According to r²SCAN+rVV10 on rescaled PBEsol geometries, the [1-210] step (for a miscut toward (10-10)) on the (10-11) surface of hexagonal Co (cobalt) in P63/mmc, hexagonal (monolayer-high step on the unreconstructed (40-43) vicinal surface, 17.0 Å wide terraces with closely spaced top two planes, edge termination second lowest in PBEsol energy, with 6-fold coordinated Co as its least coordinated atom) (remark: this method missed its lab check; a single point with large forces left, so relaxing it would change the energy; depends on the convention for the terraces' area, here their perpendicular projection) has a step formation energy per period of 416 meV and a step formation energy per length of 168.9 meV/Å.